Simulation summary

r2SCAN+rVV10 run on clean Si(100)-p(2×2) with buckled dimers, removal of one surface atom as Si(g), in-plane supercell area: 1.18 nm2 (remark: not checked against measurements; an upper bound) finished: removal energy at the easiest site found, with any ligands taken from the surface = 6.20 eV